Calculated properties

Cs2I2K2O (I4/mmm) by GGA-PBEsol => low-frequency dielectric constant 7.0
SrInAlTeSe3 (Aem2) by GGA-PBEsol => low-frequency dielectric constant 11.5
CsKMg4Rb2Sb4 (I4mm) by r2SCAN meta-GGA => low-frequency dielectric constant 11.1
scheelite-type strontium molybdate (I41/a), -0.75% biaxial strain in the (001) plane by GGA-PBEsol => low-frequency dielectric constant 9.9 [lab value: unstrained SrMoO4 (I41/a): static permittivity = 9.49 (ceramic, microwave frequency)]
Li7TaO6 (R3), +2.4% uniaxial strain along [0001], other dimensions held by GGA-PBEsol => low-frequency dielectric constant 14.3
delafossite CuO2Sc (R-3m), -1.6% uniaxial strain along [1-100] by GGA-PBEsol => low-frequency dielectric constant 13.4
rhombohedral perovskite potassium niobate by r²SCAN+D3(BJ) => low-frequency dielectric constant 38.5 [lab value: KNbO3 (perovskite, Amm2): static permittivity = 700 (298 K)]
RbSiH3 (rubidium silanide) (P21/m) by GGA-PBEsol => low-frequency dielectric constant 7.0
K2Li2SeTe (P4mm), +1.2% uniaxial strain along [110] by GGA-PBEsol => low-frequency dielectric constant 8.9
MgS2Se2Zn3 (Amm2) by r2SCAN meta-GGA => low-frequency dielectric constant 8.5
CdMgSe4Zn2 (I-42m) by GGA-PBEsol (remark: doubtful) => low-frequency dielectric constant 9.7
AlGeO8Sc3 (Cm) by r2SCAN meta-GGA => low-frequency dielectric constant 13.7
CdO4Sn2Zn (Pm) by GGA-PBEsol (remark: doubtful) => low-frequency dielectric constant 19.5
AgAsLi2S4 (I-42m) by r2SCAN meta-GGA => low-frequency dielectric constant 7.7
ClK2O6Y (Fm-3m) by GGA-PBEsol (remark: doubtful) => low-frequency dielectric constant 24.3
O9SnSr3Ti2 (P-3m1) by r2SCAN meta-GGA (remark: doubtful: two programs disagree under PBEsol) => low-frequency dielectric constant 91.1
CaOSeZn (P63mc) by GGA-PBEsol => low-frequency dielectric constant 11.9
HfO3Sn (R3m) by GGA-PBEsol => low-frequency dielectric constant 24.7
Ca4SSe5Sn2 (C2) by GGA-PBEsol (remark: doubtful) => low-frequency dielectric constant 38.9
KRbAl2Te4 (P2/m) by GGA-PBEsol => low-frequency dielectric constant 12.8
GeN4Sc2Zn (Pm) by GGA-PBEsol (remark: doubtful) => low-frequency dielectric constant 13.8
CdF6Pt (R-3) by GGA-PBEsol => low-frequency dielectric constant 5.4
Rb3SbSe4 (I-43m) by GGA-PBEsol => low-frequency dielectric constant 8.1
Mg2ZnCdPt2O8 (Imm2), +1% uniaxial strain along [010], other dimensions held by r2SCAN meta-GGA => low-frequency dielectric constant 10.0
Mg2SiO4 (Fd-3m), -1.2% biaxial strain in the (001) plane by GGA-PBEsol => low-frequency dielectric constant 7.8 [lab value: unstrained Mg2SiO4 (forsterite, Pnma): static permittivity = 6.2 (298 K)]
FrAuS (Cmcm) by r²SCAN+D3(BJ) => low-frequency dielectric constant 7.8
BeCdGeS4 (I-4) by GGA-PBEsol => low-frequency dielectric constant 9.7
zinc blende ZnS, +6.75% shear strain between [110] and [001] by r²SCAN+D3(BJ)-ATM => low-frequency dielectric constant 8.5 [lab value: unstrained ZnS (zincblende, F-43m): static permittivity = 8.1]
AsCa2MgSb (Cmc21), at 2 GPa by r2SCAN meta-GGA => low-frequency dielectric constant 14.3
BeAg2TiSe4 (I-42m) by r2SCAN meta-GGA (remark: doubtful) => low-frequency dielectric constant 12.2
AgBiF4 (P4/mmm) by GGA-PBEsol => low-frequency dielectric constant 26.3
Zn2SbN3 (zinc antimony nitride) (Cmc21), on the lattice of Zn2PN3 by r2SCAN meta-GGA (remark: doubtful) => low-frequency dielectric constant 9.6